Formula & System & Theory & Remark & Result \\
\hline
a-Al₂O₃ with a surface OH coverage of 7.2 per nm² & full inhibitor layer of hexamethyldisilazane (bound by SiMe3(NHSiMe3) + H* → SiC3H9* + SiC3H11N), 1.11 nm² cell, 2.7 molecules per nm² & ωB97M-V//r2SCAN+rVV10 & r2SCAN+rVV10 missed its lab check on layers' densities and losses; one patch of a glass that a learned potential made; the slab has a lower form; this layer may not form & mean reaction energy per molecule -0.93 eV; reaction energy of putting back the most weakly held molecule -0.88 eV \\
hydroxylated monoclinic ZrO₂(1̄11) facet bearing 4.5 bridging OH groups per square nanometer & tricarbonyl(trimethylenemethane)ruthenium adsorbed on a full inhibitor layer of 3-hexyne (bound by hexyne + H* → C6H11*; 3.0 per nm²), less one molecule per cell,, 1.33 nm² cell, gas at 10 Pa & transition-state theory on HSE06-D3(BJ)//r2SCAN+rVV10 & not checked against measurements; the reference layer relaxed to a lower form; with estimated vibrations & log10 of the equilibrium fractional coverage by the intact molecule, ignoring reactions (250 °C) -9.1 \\